Computed values

We ran LDA on Al2Y in I4/mmm (on the lattice of Mg2Y) and found that its mean density of states in a window of roughly ±0.2 eV centred on EF is 0.920 states/eV per atom and its average Fermi velocity is 5.176 10⁵ m/s.
When Pt₂Nb in #139 is calculated with PET-OMat-S (machine-learned potential), the second-order elastic constant C44 is 89.22 GPa and the Hill-averaged Poisson ratio is 0.365.
When Ni3In in P63/mmc (+3% biaxial strain in the (11-20) plane) is calculated with PBEsol, the mean density of states in a window of roughly ±0.2 eV centred on EF is 1.170 states/eV per atom, the degree of spin polarisation around EF is -40.69 %, the maximum atom-resolved spin moment is 0.203 Bohr magnetons, the strain energy Es is 19.14 meV/atom and the average of the two in-plane principal stresses (tension taken as positive) is 7.944 GPa.
We ran r2SCAN on Ti₂LaKO₆ in #12 (+2% uniaxial strain along [010]) and found that its V/N is 17.1 Å3/atom.